First-principles data

When Hg solute at the Σ7(321)[-111] STGB of fcc Al (one solute per 1.19 nm² of boundary area) is calculated with DFT-r2SCAN (remark: this method missed its lab check), the segregation energy from a substitutional site in bulk Al (negative if bound) (most stable site) is -0.52 eV.

When Sn at the coincidence interface of Al(111) with Al2-terminated α-Al2O3(0001) (solute replacing the most compressed Al atom, one per 0.83 nm², 3:1 surface-cell coincidence, 30° rotation, strain on Al2O3 2.8% and 2.8%) is calculated with DFT-r2SCAN (remark: not checked against measurements; an idealized interface, with no sites tried inside the Al2O3; the interface's composition is only metastable), the segregation energy from a substitutional site in bulk Al (negative if bound) is 0.02 eV.

When Sc segregant at the Ti-terminated Al(111)/TiN(111) coincidence interface (solute replacing the most compressed Al atom, one per 0.90 nm², 13:12 surface-cell coincidence, 16.1° rotation, strain on TiN -1.7% and -1.7%) is calculated with DFT-r2SCAN (remark: not checked against measurements; an idealized interface, with no sites tried inside the TiN), the segregation energy from a substitutional site in bulk Al (negative if bound) is -0.09 eV.